DFT results

| Formula | Symmetry | Theory | Result |
|---|---|---|---|
| Th5InAs4 | R-3m, rhombohedral | DFT (r2SCAN) | bulk modulus 94 GPa |
| Sc4Sn3O12 | P-1, triclinic | DFT (r2SCAN) | electronic permittivity by r2SCAN 4.33 |
| CaCu2Te2 | P-3m1, trigonal | r2SCAN+rVV10 | volume 23 Å³ per atom |
| ZnTeO4 | P4/m, tetragonal | DFT-PBEsol | computed band gap 0.8 eV |